We ran PBEsol on a neutral Ba vacancy (site 1 of 3) in Ba3HfTi2O9 (Cm) (30-atom cell) (remark: doubtful) and found that its net spin magnetization integrated over the cell is 0.404 Bohr magnetons and its maximum atom-resolved spin moment is 0.059 Bohr magnetons. We ran LDA on a Pd substitutional on Pt (next to 2 Au and 10 Pt) in Pt$_7$Au (Fm-3m) (Pd doping level: 14.3%) (remark: doubtful) and found that its density of states within about 0.4 eV of the Fermi energy is 1.314 states/eV per atom. We ran PBEsol on neutral antisite Te on the S sublattice in Hg$_4$STe$_3$ (Pmm2) (supercell size: 32 atoms) and found that its mean outward relaxation of the nearest neighbours around the defect is 0.209 Å and its max. displacement of host atoms is 0.231 Å. When cubic BAs(110) (8.5-Å-thick slab) is calculated with PBE, the conduction band minimum below the vacuum level is 4.73 eV. When Cs$_2$AgSbI$_6$ (P4/mmm) is calculated with PBEsol, the enthalpy of formation is -0.98 eV per atom. We ran PBEsol on the (001) surface of HfPtSi (Pnma) (18.7 Å film) and found that its E$_{surf}$ is 2.64 J m⁻². When PtNiGeSi(110) (P4mm) (9.5-Å-thick slab) is calculated with LDA (remark: doubtful: it includes the strain energy of another functional's geometry), the E$_{surf}$ is 1.01 J m⁻². When WC-type MoC(11-20) (5.8-Å-thick slab) is calculated with MACE-MPA-0 (machine-learned potential), the E$_{surf}$ is 3.06 J m⁻². When a neutral H interstitial in CuAu-ordered Ga2PAs (P-4m2) (32-atom cell, from the pure elements) is calculated with PBE, the E$_{form}$ is 1.75 eV. We ran PBE on KCaCO$_3$F(11-20) (P-6m2) (7.7-Å-thick slab) and found that its ionization potential is 5.67 eV. We ran LDA on a neutral P monovacancy (site 2 of 4) in GaAl$_2$P$_2$As (P1) (supercell size: 24 atoms) (remark: doubtful) and found that its calculated largest spacing between adjacent energy levels near the Fermi level is 0.347 eV. When cotunnite-type CaH$_2$(100) (5.9-Å-thick slab) is calculated with PBE+D3, the calculated minimum vertical band gap is 3.358 eV. When an Al substitutional on Ge in GeSi$_5$ (P2/m) (1 out of 4) is calculated with optB86b-vdW (remark: doubtful), the net spin magnetization integrated over the cell is 0.147 Bohr magnetons and the maximum atom-resolved spin moment is 0.011 Bohr magnetons. When Pd$_3$Li (Pm-3m) is calculated with MS2, the density of states within about 0.4 eV of the Fermi energy is 0.765 states/eV per atom. When TaNbAs2O10 (P4mm) is calculated with PBE (remark: doubtful: the cell and its end members may not have kept one structure), the mixing enthalpy with respect to P4/nmm NbAsO$_5$ and P4/nmm TaAsO$_5$ is 1.937 meV atom⁻¹. When neutral antisite P on the In sublattice (site 2 of 3) in In$_3$Al$_2$P$_3$As$_2$ (Cm) (supercell size: 30 atoms) is calculated with PBEsol (remark: doubtful), the calculated largest spacing between adjacent energy levels near the Fermi level is 0.366 eV. We ran PBE on a neutral N monovacancy (next to 3 Al and 1 Sc) in ScAl$_3$N$_4$ (Pmm2) (supercell size: 32 atoms) and found that its net spin magnetization integrated over the cell is 0.925 Bohr magnetons and its maximum atom-resolved spin moment is 0.182 Bohr magnetons. We ran PET-OMat-S+D3(BJ) (machine-learned potential) on InAlSbP (Cm) and found that its atomic volume is 26.9 Å³ per atom. We ran revTPSS on Ni$_2$PSbS$_2$ (P2$_1$) and found that its density of states within about 0.4 eV of the Fermi energy is 0.498 states/eV per atom. We ran LDA on Mg substituting for Sc in C15 ScAl2 (Fd-3m) (1 in 8) (remark: doubtful: it includes the strain energy of another functional's geometry) and found that its substitutional energy is 1.38 eV. When PbSn4Se5 (I4/mmm) is calculated with PET-OMAD-S (machine-learned potential) (remark: without LO-TO splitting), the maximum zone-center phonon frequency (no LO-TO splitting) is 134 cm-1. We ran PBEsol on Ga$_2$Al$_3$As$_3$Sb$_2$ (P1) and found that its lattice parameter along the a axis is 4.148 Å, its b-axis length is 4.148 Å and its unit-cell edge length c is 17.09 Å. We ran PBEsol on L11 NiCu(10-10) (R-3m) (4.3-Å-thick slab) and found that its mean nearest-neighbour distance is 2.367 Å, its height difference between the highest and lowest nuclei in the film is 3.305 Å and its smallest interatomic separation is 2.339 Å. When ZrTi$_2$N$_3$(001) (Immm) (9.3-Å-thick slab) is calculated with PBE, the E$_{surf}$ is 2.69 J m⁻².